According to optB88-vdW, Ni2Pt2GeSi3 (#6) (remark: doubtful: it includes the strain energy of another functional's geometry) has a Ni4GeSi3–Pt4GeSi3 mixing energy (Pm endmembers as reference) of 6.870 meV/atom.
According to optB88-vdW, Ni3PtGeSi3 (#6) (remark: doubtful: it includes the strain energy of another functional's geometry) has a Ni4GeSi3–Pt4GeSi3 mixing energy (Pm endmembers as reference) of -1.626 meV/atom.